Compound & Case & Functional & Remark & Vertical distance from cation layer 1 to cation layer 2, counted from the face where the vacuum level is higher [Å] & Vertical distance from cation layer 2 to cation layer 3, counted from the face where the vacuum level is higher [Å] & Vertical distance from cation layer 3 to cation layer 4, counted from the face where the vacuum level is higher [Å] & Vertical distance from cation layer 4 to cation layer 5, counted from the face where the vacuum level is higher [Å] & Vertical distance from cation layer 5 to cation layer 6, counted from the face where the vacuum level is higher [Å] \\
\hline
a free-standing (010) film of 6 cation layers cut from polar orthorhombic (Pca21) HfO2 & polar axis c, 2×1 cell, bare & r2SCAN+rVV10 & not checked against measurements & 2.427 & 2.668 & 2.336 & 2.668 & 2.430 \\